DFT results

Q: What does ωB97M(2)//PBE0-D3(BJ) give for the gas-phase reaction Zn(iBu)Cl → ZnHCl + Me2C=CH2 (remark: not checked against measurements)?
A: The activation enthalpy at 298 K (one step) is 197.8 kJ/mol.

Q: What does PBE0-D3(BJ)//ωB97X-D3(BJ) give for gaseous HfCl(NH3) (name: amminechlorohafnium) (remark: not checked against measurements)?
A: The vertical ionization energy is 5.89 eV, the adiabatic ionization energy is 5.80 eV and the vertical electron affinity is 0.23 eV.

Task: estimate the hybrid DFT (HSE06) result for a Cu dopant on a Sn site in tetragonal rutile tin(IV) oxide (lowest-energy structure taken separately for each charge) (remark: the supercell may bias an open shell's anisotropy; not checked against measurements).
Answer: change in formation energy at a hydrostatic volume change of -1.5% (charge -1, Fermi level at the valence band top) -90 meV, change in formation energy at a hydrostatic volume change of +1.5% (charge -1, Fermi level at the valence band top) 80 meV, change in formation energy at -2% biaxial strain in the (001) plane (charge -1, Fermi level at the valence band top) -118 meV, change in formation energy at +2% biaxial strain in the (001) plane (charge -1, Fermi level at the valence band top) 78 meV, change in formation energy at -1% strain under uniaxial stress along [100] (charge -1, Fermi level at the valence band top) -8 meV and change in formation energy at +1% strain under uniaxial stress along [100] (charge -1, Fermi level at the valence band top) 12 meV

Q: What does rev-vdW-DF2 give for adsorbed CH3NCH2 on Cu(111)?
A: The shortest bond from adsorbate N to surface Cu is 2.07 Å, the C-H bond length within the adsorbate is 1.10 Å and the longest C-N bond length within the adsorbate is 1.46 Å.

Task: estimate the HSE06 at r²SCAN's lattice result for C on Al's site next to Mg on Al's site in α-Al2O3 (R-3c) (charge 0, C1 symmetry).
Answer: mean distance from C to 3 O neighbours (for the defect's C) 1.289 Å

Task: estimate the r²SCAN with semicore states result for a Ga atom (bonded to 4 O at 1.85 to 1.91 Å) in InGaZnO4 quenched into the amorphous state at 270 K ps⁻¹ (non-defective cell, melt-quench realization 5) (remark: such values missed their lab check; a learned potential made the glass).
Answer: quadrupole coupling C_Q of ⁷¹Ga 14.9 MHz

Task: estimate the rev-vdW-DF2//PBE0-D3(BJ) result for the gas-phase reaction CH3CH2NHCH3 → CH3NH2 + C2H4 (remark: the same calculation in ωB97M-V missed its lab check on main-group barriers).
Answer: activation enthalpy at 298 K (one step) 249.7 kJ/mol

Task: estimate the optB88-vdW//r²SCAN+rVV10 result for MoCl5 adsorbed on a full inhibitor layer of butanethiol (bound by BuSH → C4H9S* + ½ H2; 5.7 per nm²) on bare Ru(0001) (1.57 nm² cell) (remark: not checked against measurements; the adsorbed precursor is ionized, so this holds only at about one per cell).
Answer: molecular adsorption energy (negative if bound) -1.54 eV

Q: What does ωB97X-D3(BJ) give for gaseous NiI2⁻ (doublet, anion of: nickel diiodide)?
A: The Hirshfeld charge on the Ni atom is -0.08 e, the Hirshfeld charge on each I atom is -0.46 e, the Hirshfeld spin population on the Ni atom is 1.01 and the Hirshfeld spin population on each I atom is -0.01.

Task: estimate the HSE06 on r²SCAN geometries result for a Zn atom (bonded to 4 O; 2.86 Å from the defect) at interstitial H (charge +1; as a hydroxyl; nearest metals Zn at 2.4 Å, Zn at 2.4 Å, Zn at 2.5 Å, Zn at 2.9 Å and Zn at 2.9 Å) in non-crystalline In-Zn oxide of metal composition In:Zn = 1:3 (remark: such values missed their lab check; a learned potential made the glass; the sign means little, as η is near 1).
Answer: quadrupole coupling C_Q of ⁶⁷Zn -22.7 MHz

Task: estimate the r²SCAN+rVV10 result for an isolated slab with 5 metal-atom layers built from bulk Fm-3m HfO2 in the (111) orientation (at +1.5% biaxial strain, bare, held to its symmetry) (remark: not checked against measurements; keeps its phase only while its symmetry is held).
Answer: surface stress along the cell's 7.23 Å edge (positive if tensile) 6.03 N/m, surface stress perpendicular to the cell's 7.23 Å edge (positive if tensile) 6.02 N/m and magnitude of the shear surface stress along the cell's 7.23 Å edge 0.01 N/m

Task: estimate the PBEsol + Landauer transport result for Cl substituting for Ni at the Σ5 (210)[001] symmetric tilt grain boundary in CsCl-type NiAl (5.45 solute atoms per nm²) (remark: the same calculation in r2SCAN missed its lab check on pure metals' clean boundaries; the solute changed the boundary's structure; may not be converged).
Answer: specific resistance added to the clean boundary's 1.09 fΩ m², specific resistance 1.87 fΩ m², mean electron reflection probability 65.7 % and Landauer conductance per area 0.3505 ×10¹⁵ S/m²